Calculated properties

compound; case; theory; core-level Si 2p3/2 binding energy (from the vacuum level of the adsorbate-free surface, calibrated to one measured line) [eV]; core-level Si 2p3/2 binding-energy shift (relative to the substrate's own line) [eV]; initial-state part of the Si 2p3/2 shift (relative to the substrate's own line) [eV]; final-state (screening) part of the Si 2p3/2 shift (relative to the substrate's own line) [eV]
p(2×2) asymmetric-dimer reconstruction of clean Si(100); "surface Si atom (bonded to 3 Si, and to C of the adsorbate; 0.4 Å below the adsorbate-free surface's top heavy atom; one of 4 alike) beside intact adsorbed pyrrole, θ = 0.85 nm⁻²"; r2SCAN ΔSCF on r2SCAN+rVV10 geometries; 104.16; -0.09; -0.17; 0.08